Calculated properties

formula & symmetry & system & method & remark & result \\
\hline
alpha-Al2O3 & R-3c & C on Al's site next to Si on Al's site, charge +2 & r2SCAN meta-GGA & such values missed their lab check, which had only other elements & initial-state Al 2p binding-energy shift from the perfect crystal (mean over 2 atoms 3.1 Å from the defect's centre) 0.30 eV; initial-state Al 2p binding-energy shift from the perfect crystal (mean over 3 atoms 3.8 Å from the defect's centre) 0.98 eV \\
wurtzite AlN & - & C(i) defect, defect charge of +4 & r2SCAN meta-GGA & such values missed their lab check, which had only other elements & initial-state Al 2p binding-energy shift from the perfect crystal (mean over 3 atoms 2.2 Å from the defect's centre) 2.66 eV; initial-state Al 2p binding-energy shift from the perfect crystal (mean over 3 atoms 2.7 Å from the defect's centre) 2.11 eV; initial-state Al 2p binding-energy shift from the perfect crystal (mean over 2 atoms 3.9 Å from the defect's centre) 2.46 eV \\